Computed values

| compound | space group | case | functional | remark | isotropic ⁶⁹Ga hyperfine coupling a [MHz] | axial ⁶⁹Ga hyperfine coupling b (A∥ = a + 2b) [MHz] |
|---|---|---|---|---|---|---|
| zincblende gallium(III) arsenide | - | gallium–vacancy defect pair (Ga_As–Va_As), charge +2, spin 1/2, about Cs symmetry, nucleus: Ga with 1 Ga at 2.45 Å and 3 As at 2.47 to 2.50 Å, 2.45 Å from the atom with the most spin | HSE06 | probably depends on the cell's size; the isotropic part lacks core polarization | -44.1 | 0.66 |
| wurtzite gallium(III) nitride | - | fluorine–manganese defect pair (F_N–Mn_Ga), charge +2, spin 2, about Cs symmetry, nucleus: Ga with 4 N at 1.94 to 1.98 Å, 3.14 Å from the atom with the most spin, mean of 2 alike | r²SCAN on HSE06 geometries | the isotropic part lacks core polarization; in a test radical the isotropic part was over 25% off the all-electron value | 18.9 | 1.28 |
| beta-gallium(III) oxide | C2/m | vacancy–vacancy defect pair (Va_O–Va_O), charge +1, spin 1/2, on the O site with 3 Ga at a mean 1.91 Å and the O site with 3 Ga at a mean 1.87 Å, about C1 symmetry, nucleus: Ga with 2 O at 1.90 to 1.92 Å and 1 Ga at 2.56 Å, with the most spin | r²SCAN on HSE06 geometries | this charge is never the stable one; the isotropic part lacks core polarization; in a test radical the isotropic part was over 25% off the all-electron value | 320 | 67.6 |